compound	symmetry	method	elastic modulus c46 [GPa]
Sr3CaLa2Te6	C2/m	r2SCAN+rVV10	-7.9